Calculated properties

Ru1 Si1 [Pm-3m], chlorine diffusing interstitially by PBEsol on rescaled r²SCAN geometries (remark: not checked against measurements; the small cell strains the interstitial, raising its energy; the small cell strains the saddle, raising its energy) → Em (3D diffusion, without ZPE) 0.56 eV, migration energy Em for three-dimensional diffusion including r2SCAN ZPE 0.56 eV
single Sr atom on freestanding pristine monolayer GaS, at the first-order saddle point of the penetration path by r²SCAN+rVV10 → normal distance to the central plane of the 2D layer 0.00 Å, electrons lost by Sr according to Bader charge analysis 1.30 e, Hirshfeld-partitioned spin magnetization on Sr 0.00 Bohr magnetons, net magnetic moment (spin) 0 Bohr magnetons, shortest strontium–gallium distance 2.80 Å, shortest strontium–sulfur distance 2.83 Å
the reaction RhH(PF3)4(g) + SiHCl3(g) + 1/2 H2(g) → RhSi(s) + 4 PF3(g) + 3 HCl(g) by rev-vdW-DF2 (remark: this method missed its lab check, putting depositions too far uphill) → reaction energy without zero-point or thermal corrections 2.51 eV, Gibbs free energy of reaction at 200 °C and 1 bar partial pressure of each gas -0.96 eV, Gibbs free energy of reaction at 300 °C and 1 bar partial pressure of each gas -1.62 eV, Gibbs free energy of reaction at 400 °C and 1 bar partial pressure of each gas -2.28 eV
TiO2 in the rutile structure, 25% of the full epitaxial strain for an IrO2 substrate applied to a (110) film, P42/mnm symmetry, ideal rutile axes ordered a ≤ b by PBEsol on r²SCAN+rVV10 geometries (remark: this method missed its lab check; its symmetry isn't settled; one mode may be slightly unstable) → high-frequency dielectric constant along a 7.57, b-axis optical permittivity 7.57, optical permittivity ε∞ along c 8.89
CH2CHCH2* on Ni/Si-terminated NiSi(111), supercell area of 1.16 nm² by rev-vdW-DF2 (remark: the surface itself rearranges) → work function for an areal density of 6.0 adsorbates per nm² 4.07 eV, mean atoms-in-molecules (Bader) net charge per adsorbate at 6.0 per square nanometre -1.07 e, work function for an areal density of 6.9 adsorbates per nm² 4.20 eV, mean atoms-in-molecules (Bader) net charge per adsorbate at 6.9 per square nanometre -0.98 e
amorphous phase of InGaZnO4 (270 K/ps quench), Zn atom (bonded to 5 O; 3.48 Å from the defect) at interstitial H (charge +1; as a hydroxyl; nearest metals Zn at 2.5 Å, In at 2.8 Å, In at 2.8 Å, Ga at 3.0 Å and In at 3.1 Å) by r²SCAN (remark: such values missed their lab check; a learned potential made the glass) → C_Q(⁶⁷Zn) 32.4 MHz, EFG asymmetry parameter η 0.34
Al1 Os1 [Pm-3m], migration of a lattice Os atom into a neighboring V_Os site, jump vector (1, 0, 0) in fractional coordinates, jump length 3 Å by r²SCAN (remark: not checked against measurements) → migration barrier 2.82 eV
Yb-doped wurtzite AlN with Yb on 25% of cation sites, no applied stress, one quasirandom Al36Yb12N48 supercell, single-domain homogeneous reversal by way of the h-BN-type structure by r²SCAN (remark: not checked against measurements) → activation barrier for ferroelectric switching 213.3 meV per formula unit, ΔE(reversed − initial), same dopant site occupancy 8.6 meV per formula unit, Ps = ΔP/2 along the c axis 114.0 μC cm⁻²
aqueous cleavage of the Si-Si bond of SiH-Si under the dimer of a nine-atom cage cut from Si(100) and capped with H (a cluster model of silicon) by F⁻, microsolvated by 3 additional H2O, c(etchant) = 1 mol/L, direct path without an adduct by r²SCAN-D4/SMD//B3LYP-D4 (remark: this method missed its lab check) → overall free-energy barrier ΔG‡ (25 °C, largest climb from the reactants or any earlier minimum) 106.0 kJ mol⁻¹, log10 of the reaction rate per bond in 1/s from the Eyring equation at 25 °C with 1 M etchant -5.8
bare (110) face of tungsten, full inhibitor layer of CF3COOH (bound by CF3COOH → C2OF3* + O* + ½ H2), surface cell area 1.48 nm², 3.4 molecules nm⁻² by rev-vdW-DF2//r²SCAN+rVV10 (remark: r2SCAN+rVV10 missed its lab check on layers' densities and losses; the first product reacted further) → mean ΔE_rxn per molecule -3.75 eV, energy change on re-adsorption of the most loosely bound inhibitor molecule -3.21 eV
O-covered Mo(110) (0.50 ML, threefold sites, 2×1), N atom (bonded to 2 C and Si) of intact adsorbed SiH3(NiPr2), surface coverage 0.89 nm⁻² by PBEsol ΔSCF on r²SCAN+rVV10 geometries (remark: its lab check passed, but had no case like this; at best metastable, as a reacted form is lower; the hole is probably overscreened in this small cell) → N 1s core-electron binding energy (CEBE) from EF on a scale anchored to one measured line 398.38 eV
interstitial O in amorphous In-Ga-Zn oxide (In:Ga:Zn = 1:3:6), charge -2, as an oxide ion, with O bonded to Zn at 2.00 Å, Zn at 2.09 Å, Zn at 2.10 Å, Zn at 2.12 Å, Zn at 2.24 Å by r²SCAN (remark: a learned potential made the glass) → highest defect-mode frequency in the harmonic, fixed-host approximation 470 1/cm, net charge on that O (Bader partitioning) -1.29 e
β-Si3N4(0001) with 6.0 surface NH2 and 6.0 surface NH species per square nanometre, reaction N-H* + Si2Cl6 → N-SiCl3* + SiHCl3 (first ligand exchange; SiCl3 = trichlorosilyl), 1.50 nm² supercell by r²SCAN+rVV10 (remark: this method missed its lab check on barriers; a higher saddle may lie on the way; other bonds change too) → ΔE‡ (from the adsorbed state) 1.29 eV, overall energy barrier including desorption (largest rise from any state to a later one) 1.29 eV
gaseous SiH3(nPr)⁺, doublet, cation of: propylsilane by ωB97X-D3(BJ) → Hirshfeld charge on Si 0.53 e, partial charge (Hirshfeld) per terminal H on the central Si -0.02 e, Hirshfeld charge on the propyl ligand 0.52 e, net Hirshfeld spin population at the Si site 0.24, Hirshfeld spin on each terminal H bound directly to the central Si 0.02, Hirshfeld spin population on the propyl ligand 0.70
H⁺ attached to O at the 180° (010) DW in polar o-phase HfO2 (Pca2_1), tetragonal mode in phase across the wall, in-register polar layers, +1 charge state, defect position (0.25, 0.75, 0.25) in nonpolar parent cell units, O site of coordination number 3, one defect every 53 Å² of wall by PBEsol on r²SCAN+rVV10 geometries (remark: not checked against measurements; the proton changes its anion as the wall passes; uncorrected for its images' field, which can attract the wall) → energy difference between the two domains (absolute value) 0.008 eV
gas-phase reaction YCp2H → YCp2 + H by PBE0-D3(BJ) → d_reactant(Y-H), leaving ligand 2.005 Å, total Wiberg-Mayer bond index to the leaving ligand 0.77, relaxed force constant of the dissociating bond 112 N/m, total Bader charge of the departing ligand in the reactant complex -0.68 e, De to unrelaxed fragments 308 kJ mol⁻¹
amorphous In-Ga-Zn-O (In:Ga:Zn = 5:1:6), In atom (neighbours O at 2.12, 2.13, 2.15, 2.16 and 2.20 Å; nearest metal Zn at 3.05 Å; 2.19 Å from the defect) at an O vacancy (charge +2; the missing O was bonded to 1 In, 1 Ga and 2 Zn; nearest metals In at 2.2 Å, Zn at 2.6 Å, Zn at 2.8 Å, Ga at 2.9 Å and Zn at 3.0 Å) by r²SCAN ΔSCF (remark: not checked against measurements; a learned potential made the glass; the structure isn't a minimum in HSE06; without the cell's charged background, about 0.2 eV higher per unit of positive charge) → ΔBE(In 3d) relative to the In mean in the defect-free film 0.52 eV
reaction Ni(iPr-dad)2(g) + 2 SiH3CH3(g) → NiSi2(s) + 8/3 CH3C(CH2)NH2(g) + 4/3 CH2CNH(g) + 11/3 C2H4(g) + 10/3 H2(g), iPr-dad: 1,4-diisopropyl-1,4-diazabutadiene by r²SCAN+rVV10//rev-vdW-DF2 (remark: this method missed its lab check, putting depositions too far uphill) → reaction energy without zero-point or thermal corrections 5.84 eV, Gibbs free energy of reaction at 200 °C and 1 bar partial pressure of each gas -0.81 eV, Gibbs free energy of reaction at 300 °C and 1 bar partial pressure of each gas -2.06 eV, Gibbs free energy of reaction at 400 °C and 1 bar partial pressure of each gas -3.30 eV
indium gallium oxide (amorphous, 1 In per 5 Ga), O atom (bonded to 3 Ga at 1.82 to 2.32 Å), melt-quench model no. 2, without defects by r²SCAN (remark: such values missed their lab check; a learned potential made the glass) → ¹⁷O QCC (C_Q) 5.01 MHz, EFG asymmetry parameter η 0.36
gaseous As2, name: diarsenic by binary-encounter-Bethe (BEB) theory on Hartree-Fock orbitals with an ωB97M-V threshold (remark: not checked against measurements) → Maxwellian electron-impact ionization rate coefficient at Te = 2 eV 6.6e-16 m³/s, Maxwellian electron-impact ionization rate coefficient at Te = 3 eV 4.3e-15 m³/s, Maxwellian electron-impact ionization rate coefficient at Te = 5 eV 2.2e-14 m³/s, Maxwellian electron-impact ionization rate coefficient at Te = 10 eV 8.6e-14 m³/s
otherwise chlorine-covered, 2×1-reconstructed (001) surface of silicon, reaction Al(CH3)3(g) → Al(CH3)2* + CH3* (dissociative adsorption) at the two atoms of one dimer (bare Si and bare Si), cell area 2.36 nm² by r²SCAN+rVV10 → zero-point correction to the reaction energy (from the separated reactants to the product) 0.12 eV
gas-phase CO⁺ formation via e⁻ + Ni(CO)2 → Ni(CO) + CO⁺ + 2e⁻ by CCSD(T)//ωB97X-D3(BJ) (remark: not checked against measurements) → thermodynamic threshold (T = 0 K) 15.84 eV
amorphous Si2N2O with 1.7 NH2, 3.4 OH and 3.4 NH per nm², reaction O-H* + PH3 → O-PH2* + H2, 1.18 nm² cell by rev-vdW-DF2//r²SCAN+rVV10 (remark: not checked against measurements; its edge-sharing tetrahedra may be unusually reactive; one patch of a glass that a learned potential made; the slab has a lower form) → ΔEr for non-interacting reactants going to non-interacting products 0.12 eV
He + Hg system (two neutral atoms in free space), lowest electronic state found, relative to the separated-atom limit by scalar-relativistic r²SCAN (remark: not checked against measurements) → interatomic potential energy U(r) at r = 0.8 Å 59.96 eV, interatomic potential energy U(r) at r = 0.9 Å 38.83 eV, interatomic potential energy U(r) at r = 1 Å 25.66 eV, interatomic potential energy U(r) at r = 1.1 Å 17.26 eV, interatomic potential energy U(r) at r = 1.2 Å 11.82 eV, interatomic potential energy U(r) at r = 1.3 Å 8.241 eV
amorphous In-Zn oxide (In:Zn = 1:5), O atom (bonded to 1 In and 3 Zn; 2.73 Å from the defect) at an O vacancy holding two H (charge 0; as two H on metals; the missing O was bonded to 1 In and 3 Zn; nearest metals Zn at 2.0 Å, Zn at 2.1 Å, In at 2.4 Å, Zn at 2.6 Å and Zn at 2.6 Å) by r²SCAN (remark: not checked against measurements; a learned potential made the glass; with the core hole its sign may differ) → O 1s binding energy shift without final-state effects, relative to the O average in the defect-free film 0.12 eV, defect-induced initial-state shift in the O 1s binding energy of the same atom -0.12 eV
amorphous Ga2O3, Ga atom (bonded to 4 O; 2.39 Å from the defect) at an O vacancy holding two H (charge +2; as one H on metal and a hydroxyl; the missing O was bonded to 3 Ga; nearest metals Ga at 1.8 Å, Ga at 1.8 Å, Ga at 2.6 Å, Ga at 3.1 Å and Ga at 3.5 Å) by LAK on r²SCAN geometries (remark: such values missed their lab check; a learned potential made the glass) → ⁷¹Ga C_Q -19.4 MHz
the reactant complex of the gas-phase reaction HfCpCl3 + Si(OH)(OSiH3)3 → Hf(OSi(OSiH3)3)CpCl2 + HCl, singlet; second reactant: a molecular model of a lone silanol; surface modeled: silica by r²SCAN-D4//ωB97X-D3(BJ) (remark: not checked against measurements) → enthalpy change from the free reactants at 298 K -53.5 kJ mol⁻¹
gas-phase dissociation Ti(MeCp)F3⁺ → Ti(MeCp)F2⁺ + F by ωB97M-V//ωB97X-D3(BJ) (remark: not checked against measurements) → dissociation energy (T = 0 K) 3.86 eV
nitrogen at the coincidence-lattice interface of ruthenium (0001) with the titanium-terminated (111) face of TiN, 1.01 nm² of interface per solute atom, surface cell ratio 16:13, relative rotation 13.9°, residual TiN strain 0.3% / 0.3% by GGA-PBEsol (remark: the same calculation in r2SCAN missed its lab check; an idealized interface, with no sites tried inside the TiN; the conductor would break within itself first) → Rice-Wang change in cleavage work per impurity atom (negative when embrittling), impurity left on the TiN side of the cleaved interface -1.30 eV
CuAu-ordered GaAlAs2 [P-4m2], Ti on Al's site, an ordered alloy, in the growth that favours it most, with chemical potentials relative to the elements of -1.32 eV for Ti and -0.44 eV for Al by r²SCAN with HSE06 band edges (remark: not checked against measurements) → E_form at the VBM (q = +1) 0.91 eV, E_form at the VBM (q = 0) 1.67 eV, E_form at the VBM (q = -1) 3.16 eV, E_form at the VBM (q = -2) 5.82 eV, ΔHf (EF = E_VBM + Eg/2) 1.67 eV
amorphous SiC:H with a hydrogen content of 42 at.% (simulation cell Si40C44H60), one Ne atom, at rest in the lowest-energy site of one cell, centered 2.41 Å from the nearest atom of the pristine glass, shortest contact Ne–H 2.45 Å by r²SCAN+rVV10 (remark: the glass is a bond-switching model) → Bader topological charge of Ne -0.02 e, maximum atomic displacement of the glass 0.05 Å, host strain energy 0.00 eV
pristine TiN (100) facet, C atom (bonded to H, C and N, and to Ti of the surface; one of 2 alike) of intact adsorbed pyridine, surface coverage 0.86 nm⁻² by PBEsol ΔSCF on r²SCAN+rVV10 geometries (remark: not checked against measurements) → core-level C 1s binding-energy shift (relative to C bonded to H, N and C in gaseous pyridine, after adding the adsorbate-free surface's work function) -3.45 eV